At the r²SCAN level, BaLaMgRuO$_6$ (I$\bar{4}$) shows a number of electrons in occupied 4d states per Ru atom of 5.6, an occupied Ru 4d band center relative to the valence band maximum of -4.22 eV, a number of electrons in occupied 2p states per O atom of 5.0 and an occupied O 2p band center relative to the valence band maximum of -2.72 eV. According to r²SCAN, Ba$_3$CaP$_2$N$_6$ (P$\bar{3}$m1) has an energy separation between the two highest valence bands of 0.13 eV. At the r²SCAN level, AgAu4Zn5 (P4/mmm) shows a wavelength of the dip in reflectivity of 450 nm and a R at the reflectance dip of 63 %. At the r²SCAN level, MgZrO$_3$ (Pnma) shows a nearest-neighbour bond length d(Mg–O) of 2.03 Å and a nearest-neighbour bond length d(Zr–O) of 2.08 Å.